Simulation summary

Crystal  System  Method  Remark  Ru 3d5/2 BE (vs. EF, one-point calibration to experiment) [eV]
RuAl(110) (clean surface)  surface Ru atom (bonded to H, 6 Al and 4 Ru, and to C and Al of the adsorbate; 0.2 Å above the adsorbate-free surface's top heavy atom) beside intact adsorbed AlEt3, adsorbate coverage of 1.00 per nm²  r2SCAN ΔSCF on r2SCAN+rVV10 geometries  its lab check passed, but had no case like this; its calibration, in a metal, may not carry over  278.84